| Formula | Symmetry | Case | Functional | Remark | Result |
|---|---|---|---|---|---|
| cubic Ag | #225 | manganese replacing silver at the pure edge (1/2)⟨110⟩ dislocation, b = 1/2⟨110⟩, ξ ∥ ⟨112⟩, (111) glide plane, defect repeated periodically every 9.9 Å along the line | PBEsol | - | distance from Mn to its nearest atom (at the core) 2.75 Å; Löwdin charge of Mn (at the core) 0.41 e; Hirshfeld moment of Mn (at the core) 3.95 μB; distance of its best site from the core's centre 6.4 Å; excess Voronoi volume of its best site in the clean core -2.1 % |
| one Mn interstitial in organosilicate glass (SiCOH) with one CH3 per Si | - | total cell charge +2, mean over cells of the lowest-energy site | r2SCAN | this method missed its lab check; the glass is a bond-switching model | distance from Mn to its nearest atom 2.12 Å |